Calculations on Bi4SnS7 (space group Cm, no. 8) with r2SCAN+rVV10 yield a tin electric field gradient (Vzz) of -2.62 ×10²¹ V/m² and an asymmetry parameter η of the Sn EFG tensor of 0.12.
With r2SCAN+rVV10, we obtain for BiAl2Se4 (space group P4/nnc, no. 126) a bismuth electric field gradient (Vzz) of -90.0 ×10²¹ V/m², an asymmetry parameter η of the Bi EFG tensor of 0.00, a Bi quadrupolar coupling constant CQ (absolute value) of 919 MHz, a maximum bismuth nuclear quadrupole resonance (NQR) frequency of 153 MHz, a selenium electric field gradient (Vzz) of -6.84 ×10²¹ V/m² and an asymmetry parameter η of the Se EFG tensor of 0.34.